hcp Ag (space group P6₃/mmc, hexagonal), (10-10) surface plane, 7.4 Å thick layer
functional: GGA-PBE
work function Φ: 4.4 eV
measured: Ag (Fm-3m): work function 4.64 eV

rhombohedral Sb (space group R-3m, rhombohedral), (0001) surface plane, 14.7 Å thick layer
functional: GGA-PBEsol
work function Φ: 4.3 eV
measured: Sb (R-3m): work function 4.56 eV (approximate, photoelectric threshold)

Fe (space group Fm-3m, cubic), (0 0 1) surface plane, 3.4 Å thick layer
functional: GGA-PBEsol
remark: doubtful
work function Φ: 4.9 eV
measured: Fe (Im-3m): work function 4.4 eV ((001) face, approximate value)

LaAuAl3 (space group I4mm), (100) surface, 8.8 Å film
functional: GGA-PBEsol
work function Φ: 4.1 eV

NbW (space group Cmme, orthorhombic), (0 1 0) surface plane, 4.6 Å thick layer
functional: GGA-PBE
work function Φ: 4.5 eV

VMoN2 (space group P-3m1), (10-10) surface, 9.7 Å film
functional: PW91
work function Φ: 4.4 eV

VOCl, sulfur-on-chlorine substitution in a sheet, dopant: S, 12.5%
functional: GGA-PBEsol
work function Φ: 5.2 eV

WGe₂ (space group I4/mmm, tetragonal), (0 0 1) surface plane, 8.2 Å thick layer
functional: GGA-PBE
work function Φ: 4.3 eV

CrNiTe2 (space group Imm2), (010) surface, 11.4 Å film
functional: GGA-PBEsol
work function Φ: 4.4 eV

TlSe (space group P6₃/mmc, hexagonal), (10-10) surface plane, 17.9 Å thick layer
functional: GGA-PBE
work function Φ: 4.8 eV

Ta₂WSi₆, (001)-oriented film, film thickness ca. 13 Å, {0001} surface in the underlying hexagonal setting, Hf substitution at the outermost Ta positions
functional: revPBE
work function Φ: 3.1 eV

tetragonal NiZn, (1 1 0) surface plane, 7.5 Å thick layer
functional: GGA-PBEsol
work function Φ: 4.6 eV

ordered Hf₀.₅Ti₀.₅Si₂ (space group Amm2, orthorhombic), (0 1 0) surface plane, 7.2 Å thick layer
functional: RPBE
work function Φ: 4.2 eV

EuCd2As2 (space group P-3m1), (0001) surface, 14.5 Å film
functional: GGA-PBE
work function Φ: 3.3 eV

ordered Ta₀.₅Nb₀.₅P (space group P-6m2, hexagonal), (11-20) surface plane, 8.2 Å thick layer
functional: GGA-PBEsol
work function Φ: 4.2 eV

β-MoSi₂, (11-20) surface plane, 6.1 Å thick layer
functional: r²SCAN
work function Φ: 4.3 eV
measured: MoSi2 (I4/mmm): work function 4.73 eV

PbCdTe2, sheet
functional: GGA-PBE
remark: doubtful
work function Φ: 3.0 eV

Ni₂AuSn (space group Fm-3m, cubic), (1 1 0) surface plane, 4.3 Å thick layer
functional: GGA-PBEsol
work function Φ: 4.8 eV

Ba₂Ca₅ (space group C2/m, monoclinic), (1 0 0) surface plane, 19.7 Å thick layer
functional: GGA-PBEsol
work function Φ: 2.6 eV

NiAgAl₂ (space group R-3m, rhombohedral), (11-20) surface plane, 7.0 Å thick layer
functional: GGA-PBEsol
work function Φ: 4.5 eV

TaMoSe₄, niobium-on-tantalum substitution in a sheet, dopant: Nb, 25%
functional: GGA-PBE
work function Φ: 5.4 eV

GaNbS₂Se₂ (space group Pm, monoclinic), 2D slab, number of layers: 1
functional: HSE
remark: doubtful
work function Φ: 5.6 eV

TiGeSi (space group C2/c, monoclinic), (0 0 1) surface plane, 10.9 Å thick layer
functional: r²SCAN
work function Φ: 3.9 eV

VPt3 (space group Pm-3m), (111) surface, 8.9 Å film
functional: GGA-PBE
work function Φ: 5.2 eV